## vacancy-compensated Nd-doped Pca2₁ HfO₂, Nd on 6.25% of cation sites and vacancies on 1.56% of O sites, (111) film at -2% biaxial strain, one quasi-random Hf30Nd2O63 cell
LDA results
remark: not checked against measurements
lattice constant a: 5.159 Å
lattice constant b: 4.977 Å
lattice constant c: 5.026 Å

## NiSi [Pnma], (110) surface, outer planes as cut: Si/Ni2/Si/Si at depths of 0.0/0.5/1.0/1.4 Å, axes: 5.2 × 3.4 × 5.6 Å
RPBE//rev-vdW-DF2 results
remark: not checked against measurements
surface energy: 1.71 J/m2

## tetragonal HfO₂ in P42/nmc with La at 6.25% of the cation sites, compensating O vacancies at 1.56% and non-compensating O vacancies at 3.12% of the O sites, stress-free, one quasi-random Hf30La2O61 cell
r2SCAN+rVV10 results
remark: the tetragonal cell is distorted, and is tetragonal only on average
mean Born effective charge of La: 4.25 e
mean Born effective charge of Hf: 5.12 e
mean Born effective charge of O: -2.66 e

## BaRh₂Si₂ (barium rhodium silicide) [P2₁/c, monoclinic], r2SCAN structure, axes b < c < a
PBEsol + Boltzmann transport with a constant mean free path results
remark: not checked against measurements
transverse orbital magnetoresistance Δρ/ρ (averaged over three axes, with field times mean free path at 100 T nm): 2.1 %
transverse orbital magnetoresistance Δρ/ρ (averaged over three axes, with field times mean free path at 1000 T nm): 72 %
longitudinal orbital magnetoresistance Δρ/ρ (averaged over three axes, with field times mean free path at 100 T nm): 1.0 %
longitudinal orbital magnetoresistance Δρ/ρ (averaged over three axes, with field times mean free path at 1000 T nm): 21 %

## GaN (gallium nitride), interstitial Co (Coᵢ), net spin 3 μB at charge +2 and 2 μB at charge +1
HISS results
mass-weighted displacement ΔQ between the charge states (+2/+1): 1.45 amu^½ Å
largest displacement of an atom between the charge states (+2/+1): 0.07 Å

## gas-phase reaction In(nBu)Cl2 → InHCl2 + C4H8, C4H8: 1-butene
transition-state theory on CCSD(T)//PBE0-D3(BJ) results
remark: not checked against measurements
log10 of the high-pressure rate constant in s⁻¹ (200 °C): -8.7
log10 of the high-pressure rate constant in s⁻¹ (300 °C): -4.9
log10 of the high-pressure rate constant in s⁻¹ (400 °C): -2.2

## amorphous oxide of In and Ga in the atomic ratio 1:2, Ga atom (bonded to 4 O; 3.03 Å from the defect) at an O vacancy (charge +2; the missing O was bonded to 2 In and 1 Ga; nearest metals Ga at 2.1 Å, In at 2.4 Å, In at 2.7 Å, Ga at 3.0 Å and Ga at 3.4 Å)
LAK on r2SCAN geometries results
remark: such values missed their lab check; a learned potential made the glass
quadrupole coupling C_Q of ⁷¹Ga: 10.4 MHz

## gaseous IrOF4, name: tetrafluorooxoiridium
B2GP-PLYP-D3(BJ)//ωB97X-D3(BJ) results
electronic energy of the quartet relative to the doublet: 0.35 eV

## amorphous SiO2 with 4.1 OH per nm², C atom (in C4H12N, which has no bond to the surface; bonded to 3 H and C; one of 3 alike) of reacted tBuNH2 (turned into C4H12N (with H from the slab, with no bond to the surface)), coverage 0.69 per nm²
PBEsol ΔSCF on r2SCAN+rVV10 geometries results
remark: its lab check passed, but had no case like this; one small patch, and a learned potential made the glass; the surface is metastable, as it has a lower form; other products may be lower
core-level C 1s binding energy (from the vacuum level of the adsorbate-free surface, calibrated to one measured line): 290.71 eV

## bare, unpassivated amorphous InGaZnO₄, C atom (bonded to 3 H and In; C-In 2.16 Å) of intact adsorbed (3-dimethylaminopropyl)dimethylindium, coverage 0.86 per nm²
PBEsol ΔSCF on r2SCAN+rVV10 geometries results
remark: not checked against measurements; one small patch, and a learned potential made the glass; partly dissociated, with a bond stretched by over 18%; at best metastable, as a reacted form is lower
core-level C 1s binding-energy shift (relative to C bonded to 3 H and In in gaseous InMe2(dmp)): 1.26 eV

## one CH4 molecule on free-standing pristine graphene
RPBE-D3(0) on r2SCAN+rVV10 geometries results
remark: r2SCAN+rVV10 missed its lab check on the few such cases measured
adsorption energy (in its physisorption well, negative if bound): -0.141 eV

## H-terminated Ge(001)-(2×1) with a single Ga atom as the dimer partner of the first atom, reaction H* + H* → H2(g) (recombinative desorption) at neighbouring atoms of two dimers in one row (Ge-H and Ge-H), no H on Ga, 2.56 nm² cell
transition-state theory on r2SCAN+rVV10 results
remark: this method missed its lab check on barriers
log10 of the rate constant of crossing the barrier in s⁻¹ (300 °C): -0.5
log10 of the rate constant of crossing the barrier in s⁻¹ (400 °C): 1.5
log10 of the rate constant of crossing the barrier in s⁻¹ (500 °C): 3.0

## one Ag atom on free-standing monolayer h-BN with a four-atom hole (one N and its three neighbours) whose 6 rim atoms are replaced by O, where it lands
r2SCAN+rVV10 results
Bader charge of Ag: 0.04 e
Hirshfeld moment of Ag: 0.81 μB
net spin moment: 1 μB
shortest Ag-O distance: 3.04 Å
shortest Ag-B distance: 3.35 Å

## SiCl(CH₃)₃ adsorbed on the Mo(110) surface
optB88-vdW//rev-vdW-DF2 results
remark: the same calculation in rev-vdW-DF2 missed its lab check
adsorption energy (negative if bound): -0.77 eV
formation energy (against CH4(g), SiH4(g), HCl(g) and H2(g)): -1.15 eV

## thermal ALD of NiSi₂ on Si-terminated NiSi₂(111) using Ni(allyl)Cp followed by SiH₃Cl, doses: 10 Pa for 2 s then 100 Pa for 10 s, with 5 s purges
a mean-field microkinetic model on rev-vdW-DF2 (worse than guessing on published processes) results
remark: this model missed its lab check; growth from the precursor alone may be false; the model has no sink for the precursor's carbon, so any that stays limits growth; some by-products' volatility is assumed; saturation is unsure, as dense layers rebuild the surface; no growth of NiSi2, with solid C favoured; that may be false, as this functional puts deposition too far uphill; not yet steady
net Ni growth per cycle (100 °C): 0.0090 atoms/nm²
net Si growth per cycle (100 °C): 0.0055 atoms/nm²
net Ni growth per cycle (200 °C): 0.0080 atoms/nm²
net Si growth per cycle (200 °C): 0.00 atoms/nm²

## surface dissociation step AlH(CH₃)Cl* + * → Al(CH₃)Cl* + H* on Al/Ir-terminated IrAl(110)
RPBE//rev-vdW-DF2 results
remark: no saddle was found on the path
energy of the proposed path's top relative to the gas-phase reactant: -2.10 eV